First-principles data

W in P6/mmm
functional: r²SCAN+SOC
N(E) within ~0.2 eV of EF: 1.142 states/eV per atom
average vF: 3.067 10⁵ m/s

GaAl4P2As3 in Imm2, No. 44
functional: PBEsol
bulk modulus: 77 GPa

Na2BaS2 in I4/mmm, No. 139
functional: WC
lowest zone-centre optic mode frequency (negative when imaginary): 42.26 cm⁻¹

AuCNS in R3m, No. 160
functional: PET-OMAD-S (machine-learned potential)
formation energy per atom: 0.5 eV per atom

Ni2Al in P-62m, No. 189
functional: AM05
N(E) within ~0.2 eV of EF: 0.649 states/eV per atom

KMgZnBO3Br2 in R3, No. 146
functional: MS1
mixing energy relative to KZn2BO3Br2 and KMg2BO3Br2 in the R32 structure: -2.741 meV/atom

PbZn2Te3 in Imm2, No. 44
functional: optB88-vdW
effective mass of electrons: 0.25 m_0

Ba2SrCaSe4 in Cmmm, No. 65
functional: PET-OMat-S+D3(BJ) (machine-learned potential)
bulk modulus: 42 GPa